r2SCAN run on AlAuZr (space group No. 62) finished: mean Zr spin magnetic moment including the spin polarization it induces = 0.52 μB
r2SCAN run on Sn₂Al₂Ba₃ (space group No. 71) finished: B_0 = 33 GPa
r2SCAN run on Nb2CuIn (space group P4/mmm) finished: electric field gradient V_zz at Nb = 1.48 ×10²¹ V/m², asymmetry parameter of the electric field gradient at Nb = 0.36, absolute value of the nuclear quadrupole coupling constant of niobium = 11.5 MHz, Nb NQR frequency ν_NQR (highest line) = 1.89 MHz, electric field gradient V_zz at Cu = -4.03 ×10²¹ V/m², asymmetry parameter of the electric field gradient at Cu = 0.00
r2SCAN+rVV10 shifted to the HSE06 gap run on C₈H₁₂BGaIN₄S₂ (space group No. 12) finished: direct absorption onset at α = 1 μm⁻¹ = 3.52 eV, computed onset energy in excess of the band gap E_g = 0.13 eV, direct absorption onset at α = 10 μm⁻¹ = 3.70 eV, coefficient of direct absorption for 589 nm light = 0.00 per μm, theoretical maximum power conversion efficiency of a 0.5 μm thick solar cell from direct absorption = 1.1 %
r2SCAN run on Ag₂CuSr₂ (space group No. 12) finished: unscreened Drude plasma energy = 3.63 eV, minimum Drude plasma frequency over polarization directions = 3.30 eV, first (lowest) plasmon energy = 7.89 eV, Q_LSP (−ε′/ε″) at 633 nm = 0.73, α_s (opaque sample) = 36 %, daylight transmission at 10 nm thickness = 40 %
r2SCAN+rVV10 run on C₁₅H₁₈O₄S (space group No. 2) finished: V/N = 8.9 Å^3/atom
r2SCAN run on Sn₄Ag₃ (space group No. 12) finished: R(450 nm) = 73 %, R(550 nm) = 79 %, R(633 nm) = 78 %, R(650 nm) = 79 %
r2SCAN+rVV10 run on UYPo₄ (space group No. 44) finished: magnitude of the U spin magnetic moment with spin-orbit coupling = 2.37 μB